compound & system & theory & remark & change from the bulk in the spacing between cation layers 4 and 5 (counted from the polarization's positive face) [%] \\
\hline
a free-standing (111) film of 5 cation layers cut from polar orthorhombic (Pca21) Hf0.5Zr0.5O2 & polar axis c, Hf and Zr in alternate planes, with 2 × (OH⁻ added on the positive face and H⁺ added on the negative face) per 45 Å² cell & r²SCAN+rVV10 & not checked against measurements & -0.7 \\